First-principles data

With PBE, we obtain for a NiAs-type titanium(II) sulfide(10-10) slab (5.6 Å film) a mean nearest-neighbor separation of 2.425 Å, a z_max − z_min of the slab's atomic positions of 4.730 Å and a minimum distance between any two atoms of 2.408 Å.